Calculated properties

Ca2Pd7Zn10 (R3m); r²SCAN; volume 16 Å³/atom